Calculated properties

compound; symmetry; case; theory; lowest optical phonon at the zone centre (negative if imaginary) [cm⁻¹]
triclinic C₂H₆N₁₀O₂; P1̄; at 6 GPa; r2SCAN+D3(BJ); 68.69
tetragonal TaO₂; I4₁/a; +3% shear strain between [110] and [001]; DFT-PBEsol; 47.75